[PBEsol (partly with r2SCAN force constants) + T-matrix and Boltzmann transport] wurtzite GaN (space group P6_3mc, hexagonal), W_Ga defect, charge +1, 2 unpaired electrons, no free-carrier scattering, 1e20 defects/cm³, 300 K, relaxation-time approximation (remark: the same calculation in r2SCAN missed its lab check on dopants that give free carriers; the defect's scattering is probably a little low; leaves out scattering by the defect's spin or reorientation; from a small supercell, whose images affect the defect strongly): phonon frequency at 50% cumulative lattice thermal conductivity = 2.3 THz, phonon mean free path (MFP) at which cumulative κ reaches 50% of the total = 150 nm
[r2SCAN + T-matrix and Boltzmann transport] diamond cubic Si (space group Fd-3m), interstitial Ru, neutral, 2 unpaired electrons, 1e20 defects/cm³, 300 K, relaxation-time approximation (remark: this method missed its lab check; leaves out scattering by the defect's spin or reorientation): phonon frequency at 50% cumulative lattice thermal conductivity = 1.5 THz, phonon mean free path (MFP) at which cumulative κ reaches 50% of the total = 910 nm
[HSE06 (partly with r2SCAN force constants) + T-matrix and Boltzmann transport] bixbyite In2O3 (space group Ia-3, cubic), Na_In defect, C2-symmetric In site, charge -2, no free-carrier scattering, 1e20 defects/cm³, 300 K, relaxation-time approximation (remark: the same calculation in r2SCAN missed its lab check on dopants that give free carriers; the defect's scattering is probably a little low; the change in the bonds probably reaches beyond the atoms calculated): phonon frequency at 50% cumulative lattice thermal conductivity = 1.5 THz, phonon mean free path (MFP) at which cumulative κ reaches 50% of the total = 120 nm
[PBEsol (partly with r2SCAN force constants) + T-matrix and Boltzmann transport] tetragonal rutile SnO2, Mg_i defect, charge +2, no free-carrier scattering, 1e20 defects/cm³, 300 K, relaxation-time approximation (remark: the same calculation in r2SCAN missed its lab check on dopants that give free carriers; the defect's scattering is probably a little low): phonon frequency at 50% cumulative lattice thermal conductivity = 2.4 THz, phonon mean free path (MFP) at which cumulative κ reaches 50% of the total = 66 nm
[r2SCAN + T-matrix and Boltzmann transport] zinc-blende GaSb (space group F-43m), Y on Ga's site, neutral, Y relaxed off the site, like an interstitial beside a vacancy, 1e20 defects/cm³, 300 K, relaxation-time approximation (remark: this method missed its lab check): phonon frequency at 50% cumulative lattice thermal conductivity = 0.77 THz, phonon mean free path (MFP) at which cumulative κ reaches 50% of the total = 410 nm
[PBEsol (partly with r2SCAN force constants) + T-matrix and Boltzmann transport] B1 MgO, As_Mg defect, neutral, 1 unpaired electron, 1e20 defects/cm³, 300 K, relaxation-time approximation (remark: the same calculation in r2SCAN missed its lab check; leaves out scattering by the defect's spin or reorientation): phonon frequency at 50% cumulative lattice thermal conductivity = 6.3 THz, phonon mean free path (MFP) at which cumulative κ reaches 50% of the total = 18 nm
[r2SCAN + T-matrix and Boltzmann transport] beta-Si3N4 (space group P6_3/m, hexagonal), Ir_Si defect, charge +1, no free-carrier scattering, 1e20 defects/cm³, 300 K, relaxation-time approximation (remark: this method missed its lab check on dopants that give free carriers; the defect's scattering is probably a little low; this method makes the pure crystal's conductivity far too high): phonon frequency at 50% cumulative lattice thermal conductivity = 5.8 THz, phonon mean free path (MFP) at which cumulative κ reaches 50% of the total = 35 nm
[PBEsol (partly with r2SCAN force constants) + T-matrix and Boltzmann transport] wurtzite ZnO, Ni_i defect, charge +2, 2 unpaired electrons, no free-carrier scattering, 1e20 defects/cm³, 300 K, relaxation-time approximation (remark: the same calculation in r2SCAN missed its lab check on dopants that give free carriers; the defect's scattering is probably a little low; leaves out scattering by the defect's spin or reorientation): phonon frequency at 50% cumulative lattice thermal conductivity = 1.6 THz, phonon mean free path (MFP) at which cumulative κ reaches 50% of the total = 170 nm